Calculated properties

h-BN (space group P63/mmc), C on B's site next to a vacancy of B, at the measured lattice, charge -1, spin 1/2, about Cs symmetry, nucleus: B with 3 N at 1.39 to 1.47 Å, 1.39 Å from the atom with the most spin | r²SCAN on HSE06 geometries (remark: in a test radical the isotropic part was over 25% off the all-electron value) | isotropic hyperfine parameter a for ¹¹B -11.4 MHz | axial part b of the boron-11 hyperfine tensor (where A∥ = a + 2b) 3.37 MHz